Formula; Symmetry; System; Method; Remark; Migration volume (positive if pressure raises the barrier) [Å³]; Slope of the migration barrier with tensile biaxial strain in the (001) plane (minimum over orientations) [meV/%]; Slope of the migration barrier with tensile biaxial strain in the (001) plane (maximum over orientations) [meV/%]; Slope of the migration barrier with tensile strain under uniaxial stress along [110] (minimum over orientations) [meV/%]; Slope of the migration barrier with tensile strain under uniaxial stress along [110] (maximum over orientations) [meV/%]
3C-silicon carbide; F-43m, cubic; diffusion of interstitial P, path: the lowest for long-range travel, charge +1; HSE; "a change of spin could lower the barrier; a rival form or path lies close; not checked against measurements"; -6.0; 54; 168; -38; 157